Computed values

compound & system & method & remark & C 1s core-level binding energy (CLBE, from the surface's pre-adsorption vacuum level, aligned to one measured peak) [eV] \\
\hline
dried non-crystalline SiO2 with strained, surface-exposed Si and free OH at an areal density of 1.4 nm⁻² & C atom (bonded to H, 2 C and Mg; C-C 1.42 Å, C-Mg 2.33 Å; one of 5 alike) of intact adsorbed MgCp2, coverage = 0.69/nm2 & PBEsol ΔSCF on r²SCAN+rVV10 geometries & its lab check passed, but had no case like this; one small patch, and a learned potential made the glass; the surface is metastable, as it has a lower form; partly dissociated, with a bond stretched by over 18%; at best metastable, as a reacted form is lower & 290.34 \\
bare monoclinic HfO2(-111) & C atom (bonded to 3 H and Al; C-Al 1.96 Å) of intact adsorbed AlMe3, coverage 0.76 per nm² & HSE06 ΔSCF on r²SCAN+rVV10 geometries & its lab check passed, but had no case like this & 288.03 \\